Computed values

DFT (LDA) gives B2 CsCl(110) (film 14.1 angstroms in thickness) a surface energy of 0.24 J/m².
SevenNet-l3i5 (machine-learned potential) gives Lu2O3(0001) [#164] (film 16.9 angstroms in thickness) a surface energy of 0.76 J/m².